First-principles data

We ran DFT-HSE06 on nitrogen on a lattice site in diamond cubic Si (Fd-3m) (charge 0, spin 1/2, about C3v symmetry, nucleus: Si with 3 Si at 2.32 Å, with the most spin) (remark: the isotropic part lacks core polarization) and found that its principal ²⁹Si hyperfine value (smallest in size) is -167 MHz, its principal ²⁹Si hyperfine value (middle in size) is -167 MHz and its principal ²⁹Si hyperfine value (largest in size) is -348 MHz.